Calculated properties

InAlO3 (Pm-3m) (at 4 GPa) was studied in r2SCAN, where its DOS near EF (about ±0.2 eV) equals 0.152 states/eV per atom.

Within PBE, Ga2AlBP4 (Pm) is found to have a d_avg (P site to first-shell neighbours) of 2.253 angstrom.

cubic lanthanum oxide (biaxially strained by +2.4% in the (111) plane) was studied in PBEsol, where its computed smallest valence-to-conduction band gap at the same k-point equals 3.547 eV. Experimentally, La2O3 (C-form, Ia-3) has an optical gap of 5.6 eV (film, onset of strong absorption, UV absorption edge).

Ti₂PdNiSi₄ (Pm, monoclinic) (uniaxial strain ∥ [001]: +3.6%) was studied in r2SCAN, where its DOS near EF (about ±0.2 eV) equals 0.457 states/eV per atom.